First-principles data

tetragonal AsLa5Te4 (I4/mmm) by r2SCAN+rVV10 → formation energy per atom -1.8 eV atom⁻¹
hexagonal Au2CuIn3Sc3 (P-62m) by r2SCAN → average Bader volume of Sc 11.8 Å3, average Bader volume of Cu 17.2 Å3, average Bader volume of Au 28.3 Å3, average Bader volume of In 22.4 Å3